Sc6P5Se in C2/m, monoclinic by r²SCAN → elastic constant (C46) 16.8 GPa
Li2CdGeO4 in Pmn21 by r²SCAN → elastic constant (C44) 27.6 GPa, elastic constant (C55) 41.6 GPa, elastic constant (C66) 43.3 GPa
MoCr4Pt in F-43m by r²SCAN → elastic constant (C11) 314 GPa, elastic constant (C12) 148 GPa, elastic constant (C44) 112 GPa
Ta3Ru5 in Cmmm, orthorhombic by r²SCAN → elastic constant (C11) 387 GPa, elastic constant (C12) 227 GPa, elastic constant (C13) 236 GPa, elastic constant (C22) 400 GPa, elastic constant (C23) 208 GPa, elastic constant (C33) 402 GPa
ErWO4Br in P-1, triclinic by r²SCAN → elastic constant (C45) 1.7 GPa, elastic constant (C46) 2.0 GPa, elastic constant (C56) 4.5 GPa
Sb2F13 in P-1, triclinic by r2SCAN+rVV10 → elastic constant (C44) 9.4 GPa, elastic constant (C55) 11.0 GPa, elastic constant (C66) 4.2 GPa, elastic constant (C14) 4.3 GPa, elastic constant (C15) -1.5 GPa, elastic constant (C16) 0.6 GPa
ordered AgInSe0.5S1.5 in C2, monoclinic by r2SCAN+rVV10 → elastic constant (C46) -2.6 GPa
Nd2Ti2O7 in P21 by r²SCAN → elastic constant (C44) 53.6 GPa, elastic constant (C55) 83.7 GPa, elastic constant (C66) 123 GPa, elastic constant (C15) 0.4 GPa, elastic constant (C25) 1.1 GPa, elastic constant (C35) 0.1 GPa
Ba2Pt6SiP in R-3m, rhombohedral by r²SCAN → elastic constant (C11) 193 GPa, elastic constant (C12) 103 GPa, elastic constant (C13) 103 GPa, elastic constant (C33) 179 GPa, elastic constant (C44) 31.0 GPa, elastic constant (C14) -7.1 GPa
ScMgAg4 in Cmmm, orthorhombic by r²SCAN → elastic constant (C11) 166 GPa, elastic constant (C12) 71.1 GPa, elastic constant (C13) 24.3 GPa, elastic constant (C22) 131 GPa, elastic constant (C23) 74.3 GPa, elastic constant (C33) 164 GPa
BiCu2S3 in Fdd2 by r²SCAN → elastic constant (C11) 75.7 GPa, elastic constant (C12) 47.7 GPa, elastic constant (C13) 42.5 GPa, elastic constant (C22) 114 GPa, elastic constant (C23) 69.6 GPa, elastic constant (C33) 58.0 GPa
Ba2Ru4Ge3As in Amm2, orthorhombic by r²SCAN → elastic constant (C11) 194 GPa, elastic constant (C12) 41.4 GPa, elastic constant (C13) 39.9 GPa, elastic constant (C22) 191 GPa, elastic constant (C23) 39.1 GPa, elastic constant (C33) 68.6 GPa